| formula | space group | case | theory | result |
|---|---|---|---|---|
| gamma-Ge3N4 | Fd-3m | Rh substituting for Ge (4-fold site), 1 in 12 | DFT (r2SCAN) | substitution energy 3.78 eV |
| Pb$_2$Ti$_6$O | P$\bar{3}$m1, trigonal | - | PBEsol+DMFT | highest long-lived on-site d-electron moment in the paramagnetic (PM) phase 0.316 μB; largest equal-time local magnetic moment of any d shell 1.678 μB |